HfFeBC (P4/nmm) by PBEsol (remark: not the ground state) → E_f -0.6 eV per atom
C2H8N4O3 (P21/c), at a pressure of 0.5 GPa by optB86b-vdW → m_e* 2.95 m0
BAl3P2As2 (Cmm2) by r2SCAN → atomic volume 19 Å³ per atom
CdZn4SeTe4 (Cm), +1.2% shear, axes [0001] and [1-100] by r2SCAN → average distance from each atom to its closest neighbor 2.610 angstrom, minimum distance from Zn to its nearest neighbors 2.458 angstrom, longest Zn bond length in the first coordination shell 2.653 angstrom
Cu2HgGeSe2Te2 (C2) by MACE-MPA-0 (machine-learned potential) → E_f -0.2 eV per atom
Hf4MnRh3 (P4/mmm), +1.6% uniaxial strain parallel to [110] by r2SCAN → average Poisson strain -0.507 %
FeCoZn (P63/mmc) by PET-OMat-S (machine-learned potential) → incompressibility 155 GPa
Ba2InO3Br (P4/nmm) by r2SCAN → m_e* 0.36 m0